the gas-phase dissociative electron attachment e⁻ + SbF → Sb⁻ + F / ωB97M-V//ωB97X-D3(BJ) (remark: not checked against measurements) / thermochemical threshold at 0 K 3.10 eV
dissociation of adsorbed CHNH₂ into adsorbed CNH₂ and H on Ni(111) / r2SCAN+rVV10//rev-vdW-DF2 (remark: not checked against measurements) / surface reaction energy ΔE, each adsorbate in its own cell -0.58 eV
the gas-phase reaction GaMe2(NHtBu) → GaMe2(NH2) + Me2C=CH2 / ωB97M(2)//PBE0-D3(BJ) (remark: not checked against measurements) / H_TS − H_reactants at 298 K, single step 297.1 kJ/mol
periclase (MgO), substitutional zirconium impurity at the magnesium site, 1E20 defects/cc, defect charge +2, free-carrier scattering off / r2SCAN + T-matrix and Boltzmann transport (remark: this method missed its lab check on dopants that give free carriers) / lattice thermal conductivity at room temperature with defect scattering from the mass difference only 44.5 W/m-K
O6 Pb2 Ti1 Zr1 (R3m), nitrogen interstitial / HSE (remark: a lower state may be missing; the host's gap is unsure; this method missed its lab check) / E(0/3+) - E_VBM 1.58 eV / E_CBM - E(0/3+) 2.35 eV / E(1-/0) - E_VBM 1.73 eV / E_CBM - E(1-/0) 2.19 eV
6-cation-layer free-standing (101̄0) slab of hexagonal wurtzite AlN (P63mc), 2×1 supercell, 3 H₂O adsorbed on each surface per 31 Å² cell / LDA on r2SCAN+rVV10 geometries (remark: the same calculation in r2SCAN+rVV10 missed its lab check) / specific surface energy (mean of both faces, relative to the crystal and free H2O at 0 K) -1.9 J/m2 / E_ads per H₂O on the clean slab (negative if exothermic) -2.809 eV
HfCuSi (Pnma), r2SCAN structure, axes b < a < c / r2SCAN + SOC / areal ballistic conductance for transport normal to the (111) plane 0.391 ×10¹⁵ S/m²
amorphous SiO2 with 4.1 OH per nm², MoO2Cl2 adsorbed on a full inhibitor layer of ethanol (bound by EtOH + OH* → C2H5O* + H2O; 3.4 per nm²), 1.45 nm² cell, gas at 10 Pa / transition-state theory on r2SCAN+rVV10 (remark: not checked against measurements; one patch of a glass that a learned potential made; the slab has a lower form; with estimated vibrations) / base-10 logarithm of the equilibrium fractional coverage of the intact adsorbate at 400 °C, without reactions -9.1
isolated neutral Ti–Sn atom pair, most stable electronic state found, E = 0 for the dissociated atoms / scalar-relativistic PBE0 (remark: not checked against measurements) / interaction potential at an internuclear distance of 0.6 Å 1036.4 eV / interaction potential at an internuclear distance of 0.7 Å 597.2 eV / interaction potential at an internuclear distance of 0.8 Å 366.9 eV / interaction potential at an internuclear distance of 0.9 Å 237.2 eV / interaction potential at an internuclear distance of 1 Å 158.4 eV / interaction potential at an internuclear distance of 1.1 Å 106.9 eV
F-terminated β-Ga₂O₃(010) (11.6 F/nm²), ligand transfer F* + Al(CH3)3 → CH3* + AlF(CH3)2, which hands CH3 to a top Ga atom (originally bonded to 3 F and 2 O; already with 1 CH3 in place of as many F), lateral cell area of 1.37 nm² / ωB97M-V//r2SCAN+rVV10 (remark: not checked against measurements; a ligand has nearly transferred in the adsorbed state; the surface is metastable, as it has a lower form) / adsorption energy E_ads prior to reaction, with negative values for exothermic adsorption -2.09 eV
low-density a-InGaZnO₄ (ρ = 5.53 g/cm³), O atom (bonded to 2 Ga and 1 Zn; 2.72 Å from the defect) at an O vacancy (charge 0; the missing O was bonded to 1 In, 2 Ga and 1 Zn; nearest metals Ga at 1.7 Å, Zn at 1.8 Å, In at 2.4 Å, Ga at 2.5 Å and Ga at 3.4 Å) / r²SCAN (remark: not checked against measurements; a learned potential made the glass; with the core hole its sign may differ) / ΔE_B(O 1s, initial state) with respect to the pristine-film O average 0.15 eV / O 1s BE shift (initial state only, same atom, defective minus pristine) 0.15 eV
gas-phase reaction Hf(CH3O)3Cp + Si(OH)2(OSiH3)2 → Hf(OSi(OH)(OSiH3)2)(CH3O)3 + CpH, second reactant: a molecular model of a geminal silanol; surface modeled: silica / ωB97M-V//ωB97X-D3(BJ) (remark: not checked against measurements) / enthalpy of the singlet transition state relative to the separated reactants at 298 K 16.8 kJ/mol
SiH₃OC(CH₃)(CHC(CH₃)(O))/Co(0001) / optB88-vdW//rev-vdW-DF2 (remark: the same calculation in rev-vdW-DF2 missed its lab check; a lower, chelated state may have been missed; some starts fell apart, so it may be short-lived) / adsorption energy ΔE_ads (exothermic negative) -1.04 eV / formation energy ΔE_f with respect to gaseous CH₄, H₂O, SiH₄ and H₂ 3.96 eV
clean, distorted cubic TaN(100) surface, O atom (bonded to H and C, and to Ta of the surface; donating an H bond to O) of intact adsorbed acetylacetone (enol), surface coverage 0.65 nm⁻² / PBEsol ΔSCF on r2SCAN+rVV10 geometries (remark: its lab check passed, but had no case like this; the thin slab distorts; the surface is metastable, as it has a lower form; the slab is probably too thin, so it may be 0.4 eV off; at best metastable, as a reacted form is lower) / O 1s BE (vs. E_F, one-point calibration to experiment) 533.12 eV
4H-SiC, substitutional osmium impurity at the silicon site, at the h site of Si, total magnetic moment 0 μ_B for q = 0 and 1 μ_B for q = -1 / HISS (remark: such values missed their lab check) / emission linewidth at 0 K for hole capture by the -1 charge state 0.39 eV
the bcc Ta(110) / fcc Cu(111) junction, the lowest in energy of 3 small samples, listed from the bottom up, matched at 10:14 surface cells, strained by up to 1.6%, each crystal's close-packed rows turned from the last one's by 9°, with about 25% of the atoms exchanged at random between the two interfacial planes / r²SCAN (remark: the mixing is imposed, and needn't be stable) / Q_Bader/A of the lower Ta 7.5 e/nm² / areal Bader charge density of the top Cu -7.5 e/nm²
ZnTe (F-43m), interstitial Cu, with the pure elements as reservoirs / HSE (remark: a lower state may be missing; not checked against measurements) / formation energy with the Fermi level at midgap 1.36 eV / most stable charge state with the Fermi level at midgap 1 e / formation energy (charge +1, Fermi level at VBM) 0.20 eV
CoSi₂(111) surface reaction SiI₃N(C(CH₃)(NCH(CH₃)₂))(CH(CH₃)₂) → iPr-amd + SiI₃ (Si termination, all species adsorbed), iPr-amd: N,N'-diisopropylacetamidinate / harmonic transition-state theory on rev-vdW-DF2 (remark: this method missed its lab check on barriers; a lower, chelated state may have been missed) / lg(k_fwd/s⁻¹) at 200 °C -8.8 / lg(k_fwd/s⁻¹) at 300 °C -5.1 / lg(k_fwd/s⁻¹) at 400 °C -2.5
non-crystalline Ga-Zn oxide of metal composition Ga:Zn = 1:2, Zn atom (neighbours O at 1.94, 1.95, 2.01 and 2.09 Å; nearest metal Zn at 2.85 Å; 4.9 Å from the defect) at an O vacancy (charge +1; the missing O was bonded to 1 Ga and 2 Zn; nearest metals Ga at 1.9 Å, Zn at 2.2 Å, Zn at 2.3 Å, Zn at 3.3 Å and Zn at 3.4 Å) / HSE06 on r2SCAN geometries (remark: not checked against measurements; a learned potential made the glass; the isotropic part lacks core polarization; this form is never the stable one in HSE06) / ⁶⁷Zn Fermi contact coupling constant 13.9 MHz / principal value of A(⁶⁷Zn) with the smallest magnitude 13.2 MHz / principal ⁶⁷Zn hyperfine coupling constant of intermediate magnitude 13.4 MHz / principal ⁶⁷Zn hyperfine coupling constant of largest magnitude 15.2 MHz
an isolated pair of neutral P and Ga atoms, lowest electronic state found, relative to the separate atoms / scalar-relativistic CCSD(T) (remark: not checked against measurements) / interaction potential at an internuclear distance of 0.2 Å 8831.1 eV / interaction potential at an internuclear distance of 0.25 Å 5521.5 eV / interaction potential at an internuclear distance of 0.3 Å 3592.0 eV / interaction potential at an internuclear distance of 0.35 Å 2414.8 eV / interaction potential at an internuclear distance of 0.4 Å 1687.4 eV / interaction potential at an internuclear distance of 0.45 Å 1223.3 eV
C1 Ta1 (Fm3̄m), substitutional silicon impurity at the carbon site / RPBE on r2SCAN geometries (remark: not checked against measurements) / defect formation energy of dissolved Si, carbon chemical potential from diamond, Si from its bulk 3.83 eV
O at the grain boundary of a Σ3 (112)[11̄0] symmetric tilt bicrystal of fcc Rh, interstitial site, solute coverage 5.65 atoms/nm² / LAK + Landauer transport (remark: the same calculation in r2SCAN missed its lab check on pure metals' clean boundaries; the solute changed the boundary's structure; the functionals differ widely on the added resistance; may not be converged) / solute-induced increase in specific grain boundary resistance 0.099 fΩ m² / area-specific resistance 0.447 fΩ m² / mean electron reflection probability 51.0 % / area-normalised Landauer conductance, G/A 1.142 ×10¹⁵ S/m²
NH₂- and NH-covered beta-phase Si₃N₄(0001) (6.0 and 6.0 per nm², respectively), surface N atom (bonded to 2 H and Si, and to B of the adsorbate; donating 2 H bonds to N; 0.1 Å below the adsorbate-free surface's top heavy atom) beside intact adsorbed BCl3, surface coverage 0.67 nm⁻² / r2SCAN ΔSCF on r2SCAN+rVV10 geometries (remark: its lab check passed, but had no case like this) / N 1s XPS peak position on a binding-energy scale zeroed at the adsorbate-free surface's vacuum level and calibrated with one measured line 403.49 eV / N 1s binding energy shift relative to the substrate peak 3.07 eV / N 1s core-level shift excluding final-state screening, relative to the same line of the substrate 2.38 eV / N 1s XPS shift due to final-state effects, measured from the substrate's own peak 0.69 eV
trimethyl(pyrrolidino)silane adsorbed on Si(100)-(2×1), with one OH and one H on each dimer, and every OH on the same side of the row, coverage 0.85 per nm², intact / RPBE-D3//r2SCAN+rVV10 (remark: not checked against measurements) / adsorbate binding energy E_b (more negative = stronger binding) -0.82 eV
cyclo[CCCH(O)CHCH]_ad → CCHCHCH(C)O_ad on the (211) surface of Ir / RPBE//rev-vdW-DF2 (remark: not checked against measurements) / surface reaction energy ΔE, each adsorbate in its own cell -0.58 eV
extra H atom at an interstitial site near the amorphous HfO₂/amorphous In₃GaZn₂O₈ interface, site in a-In₃GaZn₂O₈ at 3.6 Å from interface no. 2, bound to 1 O in the +1 state and to 1 Ga plus 1 In in the -1 state / HSE (remark: one site in one model) / net spin moment of the cell at charge +1 0.00 μB / shortest bond length of the H atom, to O, charge state +1 0.969 Å / atomic charge of H in the intrinsic atomic orbital basis, charge state +1 0.38 e
zircon-type HfSiO₄, substitutional molybdenum impurity at the hafnium site, using elemental reference phases for the atomic chemical potentials / HSE (remark: a hybrid suits this metal reservoir poorly; not checked against measurements) / formation energy with the Fermi level at midgap 6.92 eV / most stable charge state with the Fermi level at midgap 0.00 e / formation energy (charge +2, Fermi level at VBM) 2.32 eV / formation energy (charge +1, Fermi level at VBM) 3.95 eV / formation energy (charge 0, Fermi level at VBM) 6.92 eV / formation energy (charge -1, Fermi level at VBM) 11.27 eV
H₃PO₄(aq) + Ga(OH)₂(SbH₂)(H₂O)(aq) → P(O)(OH)₂(OGa(OH)₂(H₂O))(aq) + SbH₃(aq), 1 molar in pure water, molecules treated as undissociated, explicit solvent omitted / r2SCAN-D4/SMD//B3LYP-D4 (remark: checked against only a few measurements) / free-energy change ΔG from reactants to products at 25 °C -36.8 kJ/mol
second intermediate in the aqueous cleavage of the Si-Si bond of SiH2-SiH2 in the ring SiH2(SiH2)3 (a cluster model of amorphous silicon) by HF2⁻, 3 further explicit waters, etchant at 1 mol/L, associative path; at this point: with the bond broken and a new group on the center / B3LYP-D4/C-PCM / r(Si–Si_leaving) 4.101 Å / silicon–fluorine distance in the new bond 1.655 Å / angle between the newly formed bond and the leaving-group bond 144 °
gaseous MoO2⁻, quartet, anion of: molybdenum dioxide / ωB97X-D3(BJ) / zero-point vibrational energy (ZPVE) 0.130 eV
Ag substituting for one Ru atom at a depth of 0.2 Å in Ru/Si-terminated RuSi(110) (CsCl structure) / r2SCAN+rVV10 on rescaled rev-vdW-DF2 geometries (remark: the same calculation in rev-vdW-DF2 missed its lab check on pure metals; reference state: run without spin, though it may be magnetic) / impurity segregation energy, E(this site) − E(same site type 4.2 Å deep) -2.22 eV
gas-phase dissociation Hhfac⁺ → CF3C(OH)CC(O)CF3⁺ (rearranged) + H, parent molecule: hexafluoroacetylacetone (enol) / ωB97M-V//ωB97X-D3(BJ) (remark: not checked against measurements) / dissociation energy D_0 4.32 eV